Formula  System  Theory  Remark  Reaction energy to the adsorbed products, relative to the separated reactants [eV]
pristine Ru(0001)  reaction HfCp(OMe)3 → C8H13HfO3* + H* (by C-H scission; HfCp(OMe)3 = (cyclopentadienyl)trimethoxohafnium) at a full inhibitor layer of (dimethylamino)trimethylsilane (bound by SiMe3(NMe2) → SiC5H14N* + ½ H2; 1.9 per nm²), less one molecule per cell,, surface cell area 1.57 nm²  r2SCAN+rVV10  not checked against measurements  -2.72